Computed values

IrCa in P63/mmc / r2SCAN meta-GGA / shear modulus 38.2 GPa / Young's modulus 99.6 GPa / Poisson ratio 0.30 / density 7.96 g/cm³ / hydrostatic bulk modulus 76.2 GPa / universal anisotropy index 2.4
C10H13N3O6 in P1 / r²SCAN+rVV10 / mean Bader charge (C) 0.74 e / mean Bader charge (H) 0.31 e / mean Bader charge (O) -1.26 e / mean Bader charge (N) -1.30 e